At the HISS level, (V_N + F) near the interface of GaN(1-100) with overlying SiO<sub>2</sub> (0.5 angstroms inside the GaN from interface 1) (remark: one site in one model; shallow levels aren't counted) shows a stable charge with the Fermi level at the VBM of GaN of 2 e and a stable charge with the Fermi level at the CBM of GaN of 0.00 e.
According to HISS, missing N atom near the interface of an Al<sub>2</sub>SiO<sub>5</sub> film on GaN(0001) (distance from interface 2 0.8 Å, within GaN, (000-1) N-face in contact with Al<sub>2</sub>SiO<sub>5</sub>) (remark: one site in one model; shallow levels aren't counted; includes a wider rearrangement of the stack) has a stable charge with the Fermi level at the VBM of GaN of 3 e and a stable charge with the Fermi level at the CBM of GaN of 0.00 e.
According to HISS, missing O atom near the interface of an Al<sub>2</sub>O<sub>3</sub> film on GaN(0001) (1.1 Å from the Ga-face GaN (0001) interface (interface 1) into the amorphous Al<sub>2</sub>O<sub>3</sub>) (remark: one site in one model; shallow levels aren't counted; includes a wider rearrangement of the stack; a lower structure may be missing) has a stable charge with the Fermi level at the VBM of GaN of 2 e and a stable charge with the Fermi level at the CBM of GaN of 0.00 e.
At the HISS level, a near-interface Ga dangling bond (three N neighbours) with an extra S, Si<sub>3</sub>N<sub>4</sub> on polar-face GaN (distance from interface 1 0.6 Å, within GaN, (0001) Ga-face in contact with Si<sub>3</sub>N<sub>4</sub>) (remark: one site in one model; shallow levels aren't counted; a lower structure may be missing; the passivant also bonds to other atoms; its rebonding leaves an atom further out short of a bond) shows a stable charge with the Fermi level at the VBM of GaN of 3 e and a stable charge with the Fermi level at the CBM of GaN of -1 e.